DFT results

formula  space group  system  functional  wave-like tunneling fraction of κL at 300 K from the Boltzmann transport equation with a machine learning potential [%]  four-phonon scattering rate normalized to the total rate for heat-carrying phonons at 300 K (BTE with MLP force constants) [%]  MLIP-BTE mean free path Λ50 at 50% thermal conductivity accumulation at 300 K [nm]  a-axis lattice thermal conductivity at 300 K (BTE, machine-learned potential) [W/mK]  BTE-calculated LTC along the b axis at 300 K using a machine-learning force field (MLFF) [W/mK]  c-axis lattice thermal conductivity at 300 K from the Boltzmann transport equation with a machine-learned potential [W/mK]
MgPd3O6  #65  temperature: 300  Boltzmann equation in PET-MAD, on a structure that the potential relaxed and DFT didn't  1.75  7.9  74.3  18.74  12.90  23.28